Simulation summary

Task: estimate the PBE result for CaCdGeP2 (space group P63mc) (-1% uniaxial strain along [11-20]).
Answer: volume 24.0 Å³ per atom